compound  symmetry  system  measured  method  remark  result
cubic K2NaRhF6  Fm-3m  -  -  HSE06  -  computed largest gap near EF 4.573 eV; computed electronic gap between occupied and empty levels 4.573 eV
rhombohedral Y2Pt6Si  R-3m  (0001) face, film 11.5 angstroms in thickness  -  mBEEF  doubtful  workfunction 5.08 eV
MgIrNiGa  F-43m  Ca substituting for Mg, 25% Ca  -  r2SCAN  -  a 6.068 Å; average of the 8 shortest interatomic distances from the doping site 2.716 Å; change in cell volume per atom 4.066 %
Li2BaSrSb2  P-3m1  -  -  LDA  -  computed smallest direct gap 0.892 eV
trigonal V4Cr2Mn3  P-3m1  (10-10) face, film 13.9 angstroms in thickness  -  WC  -  density of states within about 0.2 eV of the Fermi energy 0.783 states/eV per atom
monoclinic CaLaN4  C2  neutral lanthanum vacancy, 24-atom supercell, referenced to the pure elements  -  LDA  doubtful: it includes the strain energy of another functional's geometry  defect formation energy 4.71 eV
rhombohedral SrMgBiI  R-3m  free-standing 2D crystal, 1 layer thick  -  r²SCAN+D3(BJ)  -  E_vac − E_CBM 3.43 eV
rhombohedral HfNb2WC3  R3m  substitutional zirconium impurity at the niobium site (3-fold site), substituted fraction x = 1/14  -  MS0  -  density of states within about 0.4 eV of the Fermi energy 0.363 states/eV per atom
trigonal CoRe2O8  P-3  neutral oxygen vacancy (1-fold site), 33-atom supercell  -  HSE06  -  total spin moment ms of the cell 9 μ_B; maximum site-projected spin moment 2.728 μ_B
NbSe2IBr  P-1  sheet, 4 layers  -  rVV10  -  E_vac − E_CBM 4.36 eV
monoclinic Rb2Li2ThO4  C2/m  substitutional tantalum impurity at the thorium site, doped with 25% tantalum  -  r2SCAN  doubtful  total spin moment ms of the cell 1 μ_B
monoclinic GaS  C2/m  -  GaS (phase not stated): smallest direct gap = 3.05 eV (single crystal, 77 K)  r²SCAN+D3(BJ)  -  computed smallest direct gap 2.287 eV